Formula  Space group  System  Method  Remark  Result
Pd5Au7  -  (100) film, about 13 Å thick ({10-12} on the underlying hexagonal axes), with Ag for the outermost Au  HSE06 hybrid DFT  -  work function 4.89 eV
Ca2TiPd3Sb4  P-4m2  -  r2SCAN meta-GGA  -  density of states within about 0.4 eV of the Fermi level 0.387 states/eV per atom; spin polarisation near the Fermi level 23.51 %; largest spin moment on one atom 0.573 μB
SnLiRbF6  #149  -  SOGGA  doubtful: it includes the strain energy of another functional's geometry  formation energy -2.73 eV per atom
Hf2CuLaN4  #63  strontium dopant on a lanthanum site, 1 out of 6  PET-MAD-S 1.6 (machine-learned potential)  -  substitution energy 1.21 eV
In3Sc2Sr  #123  neutral scandium vacancy, 24-atom supercell  HISS  -  density of states within about 0.4 eV of the Fermi level 0.452 states/eV per atom
ScIn5N6  P31m  C substituting for N (site 2 of 3), 1 in 18  vdW-DF-cx  -  net spin moment of the cell 1 μB; largest spin moment on one atom 0.510 μB
CuThPO  #129  -  DFT (PBEsol)  -  volume 15.2 Å³ per atom
Pt4Ru5  #139  (001) surface, 5.7 Å thick film  r2SCAN+SOC  -  work function 5.08 eV